Simulation summary

crystal  theory  remark  thermochemical threshold energy at 0 K [eV]
dissociative electron capture by gaseous AlHCl2 to give AlCl2⁻ and atomic hydrogen  CCSD(T)//ωB97X-D3(BJ)  not checked against measurements  1.24
gas-phase dissociative ionization e⁻ + SiPh(OMe)3 → SiPh(OMe)2⁺ + OCH3 + 2 e⁻  PBE0-D3(BJ)//ωB97X-D3(BJ)  not checked against measurements  10.67
gas-phase dissociative electron attachment e⁻ + MgH(iPr) → MgH⁻ + iPr  PBE0-D3(BJ)//ωB97X-D3(BJ)  not checked against measurements  1.18
gas-phase dissociative electron attachment e⁻ + SnMe(NMe2)3 → Sn(NMe2)3 + CH3⁻  r2SCAN-D4//ωB97X-D3(BJ)  not checked against measurements  2.31